Calculated properties

## khatyrkite (Al₂Cu), Li_Cu, 1 in 8
PET-OMat-S (machine-learned potential) results
substitution energy: 0.44 eV

## ordered WS₁.₅Se₀.₅ [Pm, monoclinic], two-dimensional crystal, 2 layers
HSE06@PBE results
remark: doubtful
E_vac − E_CBM: 3.19 eV

## ordered Hg₀.₅Zn₀.₅Te [P3m1, trigonal]
GGA-PBEsol results
a-axis lattice constant: 4.435 Å
c-axis lattice parameter: 7.327 Å
crystal density: 6.935 g cm⁻³
mean distance to the closest neighbouring atom: 2.685 Å
average nearest-neighbor distance around Te (CN = 4): 2.729 Å

## ClPPbTa [P3m1, trigonal], two-dimensional crystal, 2 layers
PBE+D3(BJ) results
mean distance to the closest neighbouring atom: 2.541 Å
thickness excluding van der Waals radii: 15.45 Å
mean spacing of neighbouring layers: 9.514 Å

## Ag₉AuIn₂ [P4/mmm, tetragonal], Al_In, 1 in 4
r2SCAN meta-GGA results
remark: doubtful
N(E) within ~0.4 eV of E_F: 0.284 states/eV per atom

## CdCl₂ [R-3m, rhombohedral], neutral v_Cd, 48-atom cell
r2SCAN+D3(BJ) results
total spin magnetic moment of the cell: 2 μB
highest spin magnetic moment among all atomic sites: 0.213 μB

## MoSTe [P-3m1, trigonal], neutral Teᵢ, 36-atom cell
TPSS results
calculated energy separation between the highest filled and lowest empty states: 0.000 eV

## CdSb [Pbca], (010) surface, 12.4 Å film
r2SCAN meta-GGA results
calculated direct gap E_g,dir: 0.856 eV

## (010)-oriented Ga₂InSb₃ surface [Imm2, orthorhombic], 13.5 Å film
GGA-PBE results
mean distance to the closest neighbouring atom: 2.712 Å
distance between the top and bottom atomic planes of the slab: 11.99 Å
shortest interatomic distance: 2.671 Å

## ordered Ge₁.₅Si₁.₅N₄ [R-3m, rhombohedral], neutral v_Ge (4-fold site), 28-atom cell
GGA-PBEsol results
total spin magnetic moment of the cell: 0.001 μB
highest spin magnetic moment among all atomic sites: 0.204 μB

## ordered Ga₀.₇₅Al₀.₂₅N [P3m1, trigonal], O_N (site 3 of 4), 1 in 16
SevenNet-0 (machine-learned potential) results
substitution energy: -1.56 eV

## (100)-oriented MgO₆Sr₂W surface [I4/m, tetragonal], 8.2 Å film
HSE06@PBE results
ionization potential (IP): 6.57 eV

## (010)-oriented GeSiSn surface [Cm, monoclinic], 8.4 Å film, hydrogen-capped
HSEsol results
calculated direct gap E_g,dir: 1.869 eV

## Ti3O [P-31c]
GGA-PBE results
calculated energy separation between the highest filled and lowest empty states: 0.000 eV

## chalcopyrite MgSiAs2 [I-42d], neutral Mg-on-Si antisite, 32-atom cell, from the pure elements
r2SCAN meta-GGA results
formation energy: 1.26 eV

## (10-11)-oriented beta-quartz BeF₂ surface, 6.6 Å film
GGA-PBEsol results
surface energy σ: 0.61 J/m2

## Ti2V2CN [C2/m], (100) surface, 10.2 Å film
r2SCAN meta-GGA results
N(E) within ~0.2 eV of E_F: 0.578 states/eV per atom
degree of spin polarisation around E_F: 4.43 %
highest spin magnetic moment among all atomic sites: 1.531 μB

## ordered InSe₀.₅S₀.₅ [P2₁/m, monoclinic], two-dimensional crystal, 2 layers
HSE06@PBE results
calculated energy gap: 2.39 eV

## Hf₂Se₆Zr [P-31m, trigonal], two-dimensional crystal, 2 layers
HSE06@PBE results
calculated energy gap: 1.14 eV

## Cd3ZnTe2Se2 [Cmm2]
RPBE results
remark: doubtful: it includes the strain energy of another functional's geometry
energy of mixing ΔE_mix (reference states: Cd₃ZnTe₄ and Cd₃ZnSe₄, both in space group P-43m): 14.78 meV atom⁻¹

## Al₅As₃PSb [P1, triclinic], neutral v_Al (next to 2 As and 2 P), 30-atom cell, from the pure elements
DFT-LDA results
remark: doubtful: it includes the strain energy of another functional's geometry
formation energy: 4.44 eV

## ordered TiSe₀.₅S₀.₅ [Imm2, orthorhombic]
rVV10 results
remark: doubtful: it includes the strain energy of another functional's geometry
formation energy from the elements: -1.21 eV atom⁻¹

## Pt₃Si₂ [Cmcm, orthorhombic]
WC results
N(E) within ~0.4 eV of E_F: 0.327 states/eV per atom

## alpha-O₃Rh₂, Pt_Rh, 1 in 16
GGA-PBEsol results
calculated width of the largest electronic gap close to E_F: 0.479 eV
calculated energy separation between the highest filled and lowest empty states: 0.000 eV
experiment: undoped O3Rh2 (I, R-3c): band gap 1.4 eV

## MoS₃SeW [Cm, monoclinic]
r2SCAN+D3(BJ) results
calculated direct gap E_g,dir: 1.750 eV

## AsIRh [P3m1, trigonal], two-dimensional crystal, 1 layer
GGA-PBEsol results
N(E) within ~0.2 eV of E_F: 0.723 states/eV per atom

## MgPbSe₂ [R-3m, rhombohedral]
r2SCAN meta-GGA results
formation energy from the elements: -1.02 eV atom⁻¹

## PtSe₄Sn [C2/m, monoclinic], two-dimensional crystal, 2 layers
GGA-PBE results
ionization potential (IP): 5.44 eV

## CHf₂N₂Ti [P3m1, trigonal], P_C, 1 in 4
r2SCAN meta-GGA results
substitution energy: 1.50 eV

## ordered Ge₀.₅Si₂.₅N₄ [Pm, monoclinic], Ga_Si (site 2 of 5), 1 in 10
GGA-PBEsol results
remark: doubtful: the moment doesn't fit the electron count, so bands are partly filled on this k-mesh
total spin magnetic moment of the cell: 0.684 μB
highest spin magnetic moment among all atomic sites: 0.125 μB

## LiPS₄Zn [I-4, tetragonal], neutral Liᵢ, 35-atom cell
DFT-LDA results
remark: doubtful
total spin magnetic moment of the cell: 0.001 μB
highest spin magnetic moment among all atomic sites: 0.000 μB

## γ-GaSe [R3m, rhombohedral], two-dimensional crystal, 1 layer
PBE+D3(BJ) results
harmonic mean of the directional hole effective masses: 3.019 m_0